## intermetallic RhAuPb4 (space group I422)
PBEsol results
density of states N(E) averaged over approximately EF ± 0.4 eV: 0.501 states/eV per atom

## TaZrCN (space group R3m), under +4.5% of biaxial strain in the (0001) plane
PBE results
density of states N(E) averaged over approximately EF ± 0.4 eV: 0.338 states/eV per atom

## ZrN (zirconium nitride) (space group Cmcm), carbon incorporated on the nitrogen sublattice (CN), under -1.5% of biaxial strain in the (11-20) plane, 25% C
rev-vdW-DF2 results
density of states N(E) averaged over approximately EF ± 0.4 eV: 0.261 states/eV per atom

## Hg6ScZr (space group #187), neutral scandium antisite on the mercury site (site 1 of 2), 24-atom supercell
vdW-DF results
density of states N(E) averaged over approximately EF ± 0.4 eV: 0.619 states/eV per atom

## Ni3Al4 (space group R-3m), Au substituting for Ni (next to 3 Al and 9 Ni), 16.7% Au
r2SCAN results
density of states N(E) averaged over approximately EF ± 0.4 eV: 0.477 states/eV per atom

## WNbSSe3 (space group P3m1), iodine incorporated on the sulfur sublattice (IS), 1 in 4
TPSS results
density of states N(E) averaged over approximately EF ± 0.4 eV: 0.357 states/eV per atom

## Hf4ZrNbN6 (hafnium zirconium niobium nitride) (space group P3m1)
PBE results
density of states N(E) averaged over approximately EF ± 0.4 eV: 0.318 states/eV per atom

## SrLaFe2O6 (strontium lanthanum iron oxide) (space group R32), neutral interstitial boron (B_i), 40-atom cell
PBEsol results
density of states N(E) averaged over approximately EF ± 0.4 eV: 0.393 states/eV per atom
near-EF spin polarization: -54.39 %
maximum atom-resolved spin moment: 2.873 μ_B

## FeNiB2 (iron nickel boride) (space group P21/m)
PBE results
density of states N(E) averaged over approximately EF ± 0.4 eV: 0.482 states/eV per atom

## WHfS2Se2 (space group P3m1), neutral S-on-Se antisite (next to 3 W), 24-atom cell
rev-vdW-DF2 results
density of states N(E) averaged over approximately EF ± 0.4 eV: 0.194 states/eV per atom

## ordered Nb3Al0.5Ga0.5 (space group Pm-3)
PW91 results
density of states N(E) averaged over approximately EF ± 0.4 eV: 1.290 states/eV per atom
energy of mixing ΔE_mix (reference states: Nb3Ga and Nb3Al, both in space group Pm-3n): -3.646 meV per atom

## Au2CuSn3 (space group P63/mcm), Ag substituting for Cu, 25% Ag
PBEsol results
density of states N(E) averaged over approximately EF ± 0.4 eV: 0.358 states/eV per atom